First-principles data

| crystal | space group | case | method | remark | result |
|---|---|---|---|---|---|
| Si | Fd-3m | (310) cleavage, a cut that shares one atomic plane's atoms between the two sides | r2SCAN meta-GGA | this cut was chosen for its relaxed work, and a flat one may break fewer bonds | traction at a rigid opening displacement of 0.15 Å 12.4 GPa; traction at a rigid opening displacement of 0.3 Å 21.6 GPa; traction at a rigid opening displacement of 0.45 Å 27.9 GPa; traction at a rigid opening displacement of 0.6 Å 31.7 GPa; traction at a rigid opening displacement of 0.76 Å 33.2 GPa; traction at a rigid opening displacement of 0.8 Å 33.2 GPa |
| TiN | Fm-3m | cleavage fracture on a (100) plane decorated with Zr_Ti substitutional defects, 2.79 Zr per nm² or 1 per 4 primitive cells of the plane, neutral cell, cut between atomic planes 2.12 Å apart, with Ti and N outermost on both sides | r2SCAN meta-GGA | - | traction at a rigid opening displacement of 0.25 Å 27.3 GPa; traction at a rigid opening displacement of 0.38 Å 29.7 GPa; traction at a rigid opening displacement of 0.45 Å 29.4 GPa; traction at a rigid opening displacement of 0.65 Å 25.3 GPa; traction at a rigid opening displacement of 0.9 Å 18.3 GPa; traction at a rigid opening displacement of 1.4 Å 7.38 GPa |